Computed values

compound & symmetry & functional & result \\
\hline
Zr$_5$Sn$_3$ & #193 & r²SCAN & electronic DOS at the Fermi energy 0.49 per eV per atom \\
Fe$_3$Co$_2$Ni$_3$ & #71 & r²SCAN & plasma frequency 6.53 eV; RMS Fermi velocity 5.42 ×10⁵ m/s; interconnect figure of merit ρλ 8.47 ×10⁻¹⁶ Ω m²; lowest free-carrier plasma energy 6.47 eV; Drude plasma energy (maximum over directions) 6.59 eV; resistivity–mean free path product along the best axis 8.02 ×10⁻¹⁶ Ω m² \\
Li$_2$GeBr$_4$ & #43 & r2SCAN+rVV10 & electron density-of-states effective mass 0.99 m_0; effective density of states in the conduction band at 300 K 2.5e+19 cm^-3; energy offset of the second conduction band from the first 0.05 eV; valence-band hole effective mass 1.3 m_0; density-of-states mass m$_d$* for holes 2.0 m_0; VB effective density of states at 300 K 7e+19 cm^-3 \\
Sc$_4$Ni$_3$Cu$_2$ & #12 & r²SCAN & average partial charge on scandium by Bader partitioning 1.47 e; average partial charge on nickel by Bader partitioning -1.30 e; average partial charge on copper by Bader partitioning -0.98 e \\